Simulation summary

- Hf₂PtNiSi₂ [R3m]: r2SCAN-L (remark: doubtful) CBM effective mass 1.03 m₀
- YPd2Si2 [I4/mmm], (100) surface, 10.2 Å film: MS-PBEl density of states within about 0.2 eV of the Fermi energy 0.568 states/eV per atom
- Nb₄GaTe₆Se₂ [Imm2]: r²SCAN density of states within about 0.4 eV of the Fermi energy 0.410 states/eV per atom
- SrAg₂SeTe(112̄0) surface [P3m1], film thickness 9.0 Å: MS0 (remark: doubtful: it includes the strain energy of another functional's geometry) γ_surf 0.37 J m-2